crystal  method  remark  result
cubic ZrO$_2$ (110) deposited on orthorhombic perovskite BaPbO$_3$ (121)  r2SCAN+rVV10  -  work of separation 2.00 J/m²; minimum distance across the interface d$_{min}$ 2.03 Å; interfacial dipole -0.637 eV
Sr(111) on Ta2C(01−11) (anti-CdI2 structure)  r2SCAN+rVV10  -  work of separation 1.76 J/m²; min(W$_{sep}$, 2γ_metal) 0.859 J/m²; Young–Dupré contact angle 0 °; interfacial distance 2.74 Å
L12 TmIn$_3$ (100) deposited on monoclinic HfO$_2$ (11$\bar{1}$)  r2SCAN+rVV10  this method failed a lab check: work of separation  work of separation 1.38 J/m²
monoclinic Ba$_2$Bi$_2$O$_5$ (100) deposited on monoclinic ZrSe$_3$ (101)  r2SCAN+rVV10  -  work of separation 0.408 J/m²; minimum distance across the interface d$_{min}$ 1.93 Å; interfacial dipole -1.91 eV